Simulation summary

Compound	Theory	Remark	log10 of the rate constant of the forward reaction in s⁻¹ at 200 °C	log10 of the rate constant of the forward reaction in s⁻¹ at 300 °C	log10 of the rate constant of the forward reaction in s⁻¹ at 400 °C	log10 of the reverse rate constant in s⁻¹ at 300 °C, per site at unit coverages	log10 of the reactive sticking probability at 300 °C
dissociation of adsorbed cyclo[C(CH(CH3)2)CH2CH2C(CH3)CHCH] into cyclo[C(CH(CH3)2)CHCH2C(CH3)CHCH]* and H* on Ru(10-11)	harmonic transition-state theory on optB88-vdW//rev-vdW-DF2	the same calculation in rev-vdW-DF2 missed its lab check on barriers	13.0	13.1	13.1	6.8	0.0
the reaction SiCl4* → SiCl3* + Cl* on Mo(110)	harmonic transition-state theory on optB88-vdW//rev-vdW-DF2	the same calculation in rev-vdW-DF2 missed its lab check on barriers; the saddle is mainly another motion than the bond's breaking; further bonds break past the saddle	11.7	11.9	12.0	-11.9	0.0